First-principles data

K4ZnP2 [C2221], +1.5% biaxial strain in the (001) plane; DFT (LDA); average electron effective mass 0.24 m0
Sn3SiO8 [Cmmm], +3% [001] uniaxial strain; PW91 (remark: doubtful: the gap is so narrow that the bands may be inverted); average electron effective mass 0.14 m0
RbTlMg2F6 [P4/mmm]; DFT-PBE (remark: doubtful); average electron effective mass 0.68 m0
In2GaAlP4 [R3m], +2.4% uniaxial strain along [11-20]; DFT-PBE; average electron effective mass 0.09 m0
SnGeSi2O8 [Cmm2], -3% biaxial strain in the (001) plane, other dimensions held; DFT-PBE; average electron effective mass 0.31 m0
ZrSnO4 [C2], +0.5% isotropic strain within the (001) plane; DFT (r2SCAN); average electron effective mass 0.74 m0
PZT 50/50 (Pb2ZrTiO6) [P4mm], (001) in-plane biaxial strain of -3%, no out-of-plane cell relaxation; DFT-PBEsol (remark: doubtful); average electron effective mass 0.76 m0
ZrCl4 [P2/c], -3% uniaxial strain along [010]; DFT (LDA) (remark: doubtful); average electron effective mass 3.11 m0
scandium aluminate (ScAlO3) [R3c]; r2SCAN+D3(BJ)-ATM; average electron effective mass 3.16 m0
K2O6BrCl [Cm]; DFT-PBEsol (remark: doubtful); average electron effective mass 0.78 m0
hafnium germanate (HfGeO4) [P-4m2]; DFT (r2SCAN); average electron effective mass 0.29 m0
Cs3ZnBr5 [I4/mcm]; DFT (LDA); average electron effective mass 0.35 m0
CsBiF4 [R-3m], under 6 GPa pressure; rev-vdW-DF2; average electron effective mass 1.26 m0
Sn2GeSiO8 [Cmm2], (001) in-plane biaxial strain of +2%, no out-of-plane cell relaxation; DFT-PBE; average electron effective mass 0.20 m0
HfZr2TiO8 [P2], under 3 GPa pressure; DFT-PBE; average electron effective mass 0.80 m0
PbZnS2 [P3m1]; mBJ; average electron effective mass 0.60 m0
SnGeBi4Te8, isolated sheet, uniaxial strain εyy = +3%, y in-plane and ⊥ shortest lattice vector; DFT-PBE; average electron effective mass 0.11 m0
Ba2BiSbO6 [Fm-3m], +2% uniaxial strain along [111], other dimensions held; DFT-PBE (remark: doubtful); average electron effective mass 0.29 m0
In2GaAl3N6 [Cm]; DFT-PBE; average electron effective mass 0.18 m0
Na5SrCaP3 [I-4m2]; revPBE+D3(BJ); average electron effective mass 0.17 m0
MgO [Fm-3m]; DFT (LDA); average electron effective mass 0.36 m0
LaTiNO2 [Pmma]; DFT (LDA); average electron effective mass 0.48 m0
Sb2O3 [Fd-3m], -0.5% biaxial strain in the (001) plane; r2SCAN+D4; average electron effective mass 0.56 m0
Zn3In2Si3N8 [Pm], -0.5% [100] uniaxial strain; DFT-PBEsol; average electron effective mass 0.22 m0